According to HSE06, Cu4TiS4 (I-42m) has a calculated energy band gap of 2.39 eV.
According to r2SCAN, tetragonal Tl2Ba2AgO6 (I4/mmm) has a volume of 17.3 Å3/atom.